Crystal; Symmetry; Method; Net moment [μB per atom]
rutile TiO2; P4_2/mnm, tetragonal; vdW-DF3-opt2; 0.00